{"formula": "P63/mmc Os(10-10) on P4/nmm SnO(001)", "xc": "r2SCAN+rVV10 with HSE06 band edges", "remark": "this method failed a lab check: a barrier's change between two metals on one substrate", "n-type barrier height [eV]": 0.149, "p-type barrier height [eV]": 0.0927}
{"formula": "yttrium monoxide", "sg": "#166", "xc": "r2SCAN meta-GGA", "G [GPa]": 52, "modulus of elasticity in tension [GPa]": 136}
{"formula": "spinel Sn2GeN4", "xc": "HSE06 hybrid DFT", "calculated band-gap energy [eV]": 1.94}
{"formula": "tetragonal BaHfN2 (001) on tetragonal Ba2ZnN2 (001)", "xc": "r2SCAN+rVV10", "work of separation [J/m²]": 1.57, "shortest nearest-neighbor distance across the interface [angstrom]": 2.65, "dipole potential step across the interface [eV]": 0.246}
{"formula": "InAlP (87.5% In)/Al0.3125Ga0.6875As0.5625Sb0.4375 heterojunction, coherently strained to (001)-oriented InP", "xc": "HSE06 + SOC", "conduction band step from In0.875Al0.125P to Al0.3125Ga0.6875As0.5625Sb0.4375 [eV]": 0.222, "valence band step from Al0.3125Ga0.6875As0.5625Sb0.4375 to In0.875Al0.125P [eV]": -0.665, "calculated energy gap of In0.875Al0.125P [eV]": 1.57, "calculated energy gap of Al0.3125Ga0.6875As0.5625Sb0.4375 [eV]": 1.13}
{"formula": "CsCl-type TmTl (110)/orthorhombic CaTiO3 (100) Schottky contact", "xc": "r2SCAN+rVV10 with HSE06 band edges", "remark": "this method failed a lab check: a barrier's change between two metals on one substrate; 4f levels left out", "n-type barrier height [eV]": 0.109, "p-type barrier height [eV]": 3.82}
{"formula": "P42/mnm MoO2(101) on P-3m1 MgI2(0001)", "xc": "r2SCAN+rVV10 with HSE06 band edges", "remark": "this method failed a lab check: a barrier's change between two metals on one substrate", "n-type barrier height [eV]": 0.561, "p-type barrier height [eV]": 3.58}
{"formula": "Hf–ZnS (110) interface", "xc": "r2SCAN with HSE06 band edges", "remark": "this method failed a lab check: a barrier's change between two contacts on one III–V crystal; this method failed a lab check: a barrier's change between two nitrides or other such compounds on Si or Ge", "n-type barrier height [eV]": 0.854, "p-type barrier height [eV]": 2.50}
{"formula": "Y3Ta on amorphous HfO2", "xc": "r2SCAN with HSE06 band edges", "remark": "a learned potential made the glass; doubtful", "p-type barrier height [eV]": 4.46}
{"formula": "Fm-3m TiN(100) on F-43m LiZnP(110)", "xc": "r2SCAN+rVV10 with HSE06 band edges", "remark": "this method failed a lab check: a barrier's change between two metals on one substrate", "n-type barrier height [eV]": 0.737, "p-type barrier height [eV]": 1.12}
{"formula": "CaSi–InAlP2 (110) interface", "xc": "r2SCAN meta-GGA", "interface energy per unit area [J/m²]": -0.129}
{"formula": "Zr6CuSn2", "sg": "#189", "case": "partner: Cu(111), face: (0 0 1)", "xc": "r2SCAN meta-GGA", "r²SCAN adhesion energy per unit area on copper (111) [J/m²]": 2.58}
{"formula": "tetragonal ZnF2 (100) on orthorhombic Ag2SiO3 (011)", "xc": "r2SCAN+rVV10", "work of separation [J/m²]": 0.839, "shortest nearest-neighbor distance across the interface [angstrom]": 2.00, "dipole potential step across the interface [eV]": 1.41}
{"formula": "rhombohedral Al2O3 (0001) grown on palmierite-type Ba3P2O8 (0001)", "xc": "r2SCAN+rVV10 with HSE06 band edges", "valence band step from Ba3P2O8 to Al2O3 [eV]": -0.308, "conduction band step from Ba3P2O8 to Al2O3 [eV]": 0.829}
{"formula": "monolayer MoTe2 on Ru(10-11)", "xc": "r2SCAN+rVV10 with HSE06 band edges", "remark": "this method failed a lab check: a barrier's change between two contacts, against spectra", "n-type barrier height [eV]": 0.821, "p-type barrier height [eV]": 0.555}
{"formula": "P-1 HfZrO4(001) [baddeleyite (001)] on F-43m BN(100)", "xc": "r2SCAN+rVV10", "work of separation [J/m²]": 4.89, "shortest nearest-neighbor distance across the interface [angstrom]": 1.49, "dipole potential step across the interface [eV]": -3.42}